Simulation summary

* C₂N₅Nb₇ (space group No. 71): r2SCAN longest N bond length in the first coordination shell 2.273 Å